La3Pd4Zn4 (Immm), (121) surface
functional: r2SCAN meta-GGA
vacuum work function: 3.50 eV

MgHfB4 (No. 191), (0001) face
functional: r2SCAN meta-GGA
vacuum work function: 3.52 eV

C15 ZrMo2, (311) face
functional: r2SCAN meta-GGA
vacuum work function: 3.86 eV

Co4Be3Ge (P4/mmm), (001) surface, no spin
functional: r2SCAN+rVV10
vacuum work function: 4.73 eV

U2Tc (Cmmm), (131) surface
functional: r2SCAN+rVV10
vacuum work function: 3.66 eV

TbB (No. 166), (0001) face
functional: r2SCAN+D4
vacuum work function: 3.76 eV

Hf3Ru4In (R-3m), (11-20) surface
functional: r2SCAN meta-GGA
vacuum work function: 4.37 eV

LuCrB4 (Cmmm), (021) surface, no spin
functional: r2SCAN+rVV10
vacuum work function: 3.65 eV

NdRh3Sb2 (No. 12), (001) face
functional: r2SCAN meta-GGA
vacuum work function: 3.28 eV

K2Si (No. 166), (11-20) face
functional: r2SCAN+rVV10
vacuum work function: 2.44 eV

Ni5Pt (No. 65), (151) face
functional: r2SCAN meta-GGA
vacuum work function: 4.75 eV

Sc4AuGa3 (No. 123), (214) face
functional: r2SCAN+rVV10
vacuum work function: 3.55 eV

TbFeSi2 (No. 11), (100) face
functional: r2SCAN meta-GGA
vacuum work function: 3.08 eV

Zr3Nb2Ga3 (No. 193), (11-22) face
functional: r2SCAN meta-GGA
vacuum work function: 3.80 eV

Ni5B2 (No. 15), (20-1) face, treated as non-magnetic
functional: r2SCAN meta-GGA
vacuum work function: 5.22 eV

MoPt2-type WPt2, (110) face
functional: r2SCAN meta-GGA
vacuum work function: 5.33 eV